{"formula": "Pd3AuSn6", "sg": "R-3m", "case": "(11-20) surface, 8.8 Å film", "xc": "TM", "remark": "doubtful: it includes the strain energy of another functional's geometry", "E_surf [J/m²]": 0.92}